Computed values

[RPBE//rev-vdW-DF2] NH3 + Cl → NH2 + HCl reaction with all species adsorbed on Al/Ni-terminated NiAl(110) (remark: not checked against measurements): reaction energy (each species adsorbed separately) = 1.07 eV
[rev-vdW-DF2] reaction Ru(Me-amd)(CO)* → Ru(CO)* + Me-amd* on Al-terminated RuAl(100), Me-amd: N,N'-dimethylacetamidinate (remark: this method puts whole depositions too far uphill): reaction energy (each species adsorbed separately) = 0.06 eV
[optB88-vdW//rev-vdW-DF2] decomposition of adsorbed C2H5 to adsorbed CH3 and adsorbed CH2 on the Co(0001) surface (remark: not checked against measurements): reaction energy (each species adsorbed separately) = 0.09 eV
[optB88-vdW//rev-vdW-DF2] the reaction CHNH* → CNH* + H* on Mo(110) (remark: not checked against measurements): reaction energy (each species adsorbed separately) = -0.03 eV
[rev-vdW-DF2] cyclo[CH2CH2CH2CH2CH]* → cyclo[CH2CH2CH2CHCH]* + H* on Al/Sc-terminated Al3Sc(111) (remark: not checked against measurements): reaction energy (each species adsorbed separately) = -0.01 eV
[optB88-vdW//rev-vdW-DF2] the reaction TiCl2* → TiCl* + Cl* on N/Ti-terminated TiN(100) (remark: this method puts whole depositions too far uphill): reaction energy (each species adsorbed separately) = 1.45 eV
[r²SCAN+rVV10//rev-vdW-DF2] Langmuir–Hinshelwood step SiN(CH3)2* + H* → HN(CH3)2* + Si* on Si-terminated NbSi2(10-12) (remark: not checked against measurements): reaction energy (each species adsorbed separately) = 0.51 eV
[rev-vdW-DF2 on r²SCAN+rVV10 geometries] glassy Ta2O5, reaction Ta-O + H2 → Ta-H + H-O of one molecule with one Ta-O bond, for cleavage of one 1.98 Å bond chosen for its low transition- and final-state energies, with attack on Ta bound to 5 O and the leaving O bridging 2 Ta at 105° (remark: the same calculation in r2SCAN+rVV10 missed its lab check on reaction energies; a learned potential made the glass; other bonds change too; the search is unsure in glasses with a metal; reducing the cations instead may be far more favourable; the attacked bond doesn't fully break): reaction energy (from the free gas and the empty glass, negative if favourable) = 0.24 eV
[RPBE//rev-vdW-DF2] the reaction CNH2* → CNH* + H* on Ru(0001) (remark: not checked against measurements): reaction energy (each species adsorbed separately) = 0.20 eV
[RPBE//r²SCAN+rVV10] F/Si(111) at a coverage of one F on every top-layer Si atom, etch step (*Si)2SiF2 + HCl(g) → (*Si)SiClF2 + *SiH (HCl breaking the Si-Si back bond; once the site has reacted with 1 F2), periodic slab with a lateral area of 1.15 nm² (remark: not checked against measurements; an adsorbed atom starts beneath the surface; other bonds change too): reaction energy (from the separated reactants to the product) = -0.05 eV
[r²SCAN+rVV10//rev-vdW-DF2] reaction CO* → C* + O* on Ir(111) precovered with 3.9 CH per nm², simulation cell of 1.03 nm² in the surface plane (remark: not checked against measurements): reaction energy (each species adsorbed separately) = 1.63 eV
[optB88-vdW//rev-vdW-DF2] Ta(CH3)3Cl* → Ta(CH3)3* + Cl* on the Si-terminated TaSi2(10-12) surface (remark: this method puts whole depositions too far uphill; the surface itself rearranges): reaction energy (each species adsorbed separately) = -0.60 eV
[rev-vdW-DF2//r²SCAN+rVV10] bare amorphous Al2O3 surface, reaction O-[C4H12NSi]* + HfCl4 → O-HfCl3* + [C4H12NSi]Cl* at a full inhibitor layer of (dimethylamino)trimethylsilane (bound by SiMe3(NMe2) → SiC4H12N* + CH3*; 0.9 per nm²), lateral cell area: 1.11 nm² (remark: not checked against measurements; one patch of a glass that a learned potential made): reaction energy (from the separated reactants to the adsorbed products) = -1.06 eV
[optB88-vdW//rev-vdW-DF2] Ta(NH3)I4* isomerization to Ta(NH2)(HI)I3* on ε-TaN(10-11) (N termination) (remark: this method puts whole depositions too far uphill): reaction energy (each species adsorbed separately) = 1.15 eV
[rev-vdW-DF2] reaction Rh(Me-amd)(CO)2* → Rh(CH3NC(CH3)NCH2)(CO)2* + H* on Rh(111), Me-amd: N,N'-dimethylacetamidinate (remark: this method puts whole depositions too far uphill; a bond is so stretched that an adsorbate may be little more than its pieces; a ligand is bound by another atom than usual): reaction energy (each species adsorbed separately) = -0.28 eV
[optB88-vdW//r²SCAN+rVV10] a-HfO2 (6.7 OH/nm²), reaction O-[C3H9Si]* + MoCl5 → O-MoCl4* + [C3H9Si]Cl at a full inhibitor layer of (dimethylamino)trimethylsilane (bound by SiMe3(NMe2) + H* → SiC3H9* + C2H7N; 2.5 per nm²), lateral cell area: 1.19 nm² (remark: not checked against measurements; one patch of a glass that a learned potential made; other bonds change too): reaction energy (from the separated reactants to the adsorbed products) = -1.56 eV, reaction energy (from the separated reactants to the separated products) = -0.88 eV
[PBE0-D3(BJ) on r²SCAN+rVV10 geometries] amorphous SiO2, reaction Si-O + HBr → Si-Br + H-O of one molecule with one Si-O bond, at one 1.62 Å bond picked for a low product, with the attacked Si bonded to 4 O, and the leaving O to 2 Si at an angle of 143° to the bond (remark: the same calculation in r2SCAN+rVV10 missed its lab check on reaction energies; a learned potential made the glass): reaction energy (from the free gas and the empty glass, negative if favourable) = -0.43 eV
[RPBE//rev-vdW-DF2] CHC* → C2* + H* on Ni(111) (remark: not checked against measurements): reaction energy (each species adsorbed separately) = 0.57 eV
[rev-vdW-DF2] dissociation of adsorbed Hf(N(CH3)2)(NH) into adsorbed Hf(NH) and adsorbed N(CH3)2 on Hf/N-terminated HfN(100) (remark: this method puts whole depositions too far uphill; the program warned about an electronic state): reaction energy (each species adsorbed separately) = 1.08 eV
[rev-vdW-DF2//r²SCAN+rVV10] Si0.5Ge0.5(100)-(2×1) with its dimer atoms each bearing one H, etch step (*Ge)(*Si)SiH2 + H(g) → (*Si)SiH3 + *Ge• (H• breaking the Si-Ge back bond, from the Si side; once the site has reacted with 1 H2), initial bond lengths of one Si at the site: Si–H 1.49 and 1.49 Å, Si–Si 2.35 Å, Si–Ge 2.39 Å, 1.22 nm² surface cell (remark: not checked against measurements; one random arrangement of the alloy): reaction energy (from the separated reactants to the product) = -1.32 eV
[optB88-vdW//r²SCAN+rVV10] a-InGaZnO4 (6.9 OH/nm²), reaction MoO2Cl2 → MoO2Cl* + Cl*, lateral cell area: 1.16 nm² (remark: not checked against measurements; one patch of a glass that a learned potential made; the slab has a lower form): reaction energy (from the separated reactants to the adsorbed products) = -2.21 eV
[optB88-vdW//r²SCAN+rVV10] a-Si3N4 with 4.3 NH2/nm² and 4.3 NH/nm², reaction N-H* + MoO2Cl2 → N-MoO2Cl* + HCl at a full inhibitor layer of dichlorodimethylsilane (bound by SiMe2Cl2 + H* → SiC2H6Cl* + HCl; 2.6 per nm²), less one molecule per cell,, lateral cell area: 1.16 nm² (remark: not checked against measurements; its edge-sharing tetrahedra may be unusually reactive; one patch of a glass that a learned potential made; the slab has a lower form): reaction energy (from the separated reactants to the separated products) = 0.14 eV
[r²SCAN+rVV10] a-TiO2 (4.1 OH/nm²), reaction C6H6N* + H2O → aniline + OH* at a full inhibitor layer of aniline (bound by aniline + OH* → C6H6N* + H2O; 2.7 per nm²), lateral cell area: 1.46 nm² (remark: this method missed its lab check on layers' densities and losses; one patch of a glass that a learned potential made): reaction energy (from the separated reactants to the adsorbed products) = -1.07 eV, reaction energy (from the separated reactants to the separated products) = -0.15 eV, desorption energy of the gaseous product = 0.92 eV
[optB88-vdW//rev-vdW-DF2] reaction SiC* → C* + Si* on Si-terminated tetragonal WSi2(112) (remark: not checked against measurements; the surface itself rearranges): reaction energy (each species adsorbed separately) = 0.77 eV